gas-phase ligand-exchange reaction TiHBr3 + AlH3 → TiH2Br2 + AlH2Br by PW6B95-D3(BJ)//ωB97X-D3(BJ) (remark: not checked against measurements) -> enthalpy change from reactants to products at 298 K 38.5 kJ/mol
gas-phase abstraction Rh(EtCp)(chd) + CH3 → Rh(cyclo[C(CHCH3)CHCHCHCH])(chd) + CH4, chd: 1,3-cyclohexadiene by r²SCAN-D4//ωB97X-D3(BJ) (remark: the same calculation in ωB97M-V missed its lab check on transition metals' reaction enthalpies) -> enthalpy change from reactants to products at 298 K -74.2 kJ/mol
gas-phase ligand-exchange reaction WO(CH3)F3 + Al(CH3)3 → WO(CH3)2F2 + Al(CH3)2F by PBE0-D3(BJ)//ωB97X-D3(BJ) (remark: not checked against measurements) -> enthalpy change from reactants to products at 298 K -52.5 kJ/mol
gas-phase ligand-exchange reaction AlH(CH3)Cl + BH3 → AlH2Cl + BH2CH3 by r²SCAN-D4//ωB97X-D3(BJ) (remark: not checked against measurements) -> enthalpy change from reactants to products at 298 K -7.5 kJ/mol
gas-phase ligand-exchange reaction IrF6 + Ga(CH3)3 → Ir(CH3)F5 + Ga(CH3)2F by PBE0-D3(BJ)//ωB97X-D3(BJ) (remark: not checked against measurements; strong spin-orbit coupling is left out) -> enthalpy change from reactants to products at 298 K -126.1 kJ/mol
oxidative addition Ir(acac)(CO) (g) + GeH4 (g) → IrH(GeH3)(acac)(CO) (g), acac: acetylacetonate by r²SCAN-D4//ωB97X-D3(BJ) (remark: the same calculation in ωB97M-V missed its lab check on transition metals' reaction enthalpies) -> enthalpy change from reactants to products at 298 K -243.9 kJ/mol
gas-phase silylation Pt(MeCp)(CH3)3 + Si2Cl6 → Pt(SiCl3)(MeCp)(CH3)2 + SiCl3CH3 by PW6B95-D3(BJ)//ωB97X-D3(BJ) (remark: not checked against measurements) -> enthalpy change from reactants to products at 298 K -172.3 kJ/mol
gas-phase Ir(Me-amd)(CO)2 + Cl -> Ir(CH3NC(CH2)NCH3)(CO)2 + HCl, Me-amd: N,N'-dimethylacetamidinate by PW6B95-D3(BJ)//ωB97X-D3(BJ) (remark: the same calculation in ωB97M-V missed its lab check on transition metals' reaction enthalpies) -> enthalpy change from reactants to products at 298 K -34.9 kJ/mol
gas-phase abstraction Al(CH3CH(CH3)O)(CH3)2 + CF3 → Al(CH3CH(CH3)O)(CH2)(CH3) + CHF3 by PW6B95-D3(BJ)//ωB97X-D3(BJ) -> enthalpy change from reactants to products at 298 K -23.0 kJ/mol
oxidative addition reaction Ru(CH2CHCH2)2 + NH3 → RuH(CH2CHCH2)2(NH2) in the gas phase by PW6B95-D3(BJ)//ωB97X-D3(BJ) (remark: the same calculation in ωB97M-V missed its lab check on transition metals' reaction enthalpies) -> enthalpy change from reactants to products at 298 K -31.4 kJ/mol
the gas-phase protolysis MoF5 + CH3OH → Mo(CH3O)F4 + HF by PBE0-D3(BJ)//ωB97X-D3(BJ) (remark: the same calculation in ωB97M-V missed its lab check on transition metals' reaction enthalpies) -> enthalpy change from reactants to products at 298 K -30.8 kJ/mol
protolytic elimination of CH3OH from Hf(CH3O)4 + CH3CH2OH to form Hf(CH3CH2O)(CH3O)3 in the gas phase by PW6B95-D3(BJ)//ωB97X-D3(BJ) (remark: the same calculation in ωB97M-V missed its lab check on transition metals' reaction enthalpies) -> enthalpy change from reactants to products at 298 K -0.2 kJ/mol
gas-phase reaction SiH2(CH3)(N(CH3)2) + H2 → SiH3N(CH3)2 + CH4 by PBE0-D3(BJ)//ωB97X-D3(BJ) -> enthalpy change from reactants to products at 298 K -10.8 kJ/mol
the gas-phase ligand exchange InF3 + SiH2Cl2 → InHF2 + SiHCl2F by CCSD(T)//ωB97X-D3(BJ) (remark: not checked against measurements) -> enthalpy change from reactants to products at 298 K -127.0 kJ/mol
gas-phase ligand-exchange reaction ZnCl2 + SiH(CH3)3 → ZnHCl + SiCl(CH3)3 by ωB97M-V//ωB97X-D3(BJ) (remark: not checked against measurements) -> enthalpy change from reactants to products at 298 K -7.6 kJ/mol, Gibbs free energy of reaction at 100 °C and 1 bar -8.4 kJ/mol, Gibbs free energy of reaction at 200 °C and 1 bar -9.0 kJ/mol, Gibbs free energy of reaction at 300 °C and 1 bar -9.8 kJ/mol, Gibbs free energy of reaction at 400 °C and 1 bar -10.7 kJ/mol
gas-phase ligand exchange Pt(CH3)3Cp + SiH3N(CH3)2 → Pt(N(CH3)2)(CH3)2Cp + SiH3CH3 by r²SCAN-D4//ωB97X-D3(BJ) (remark: not checked against measurements) -> enthalpy change from reactants to products at 298 K 62.2 kJ/mol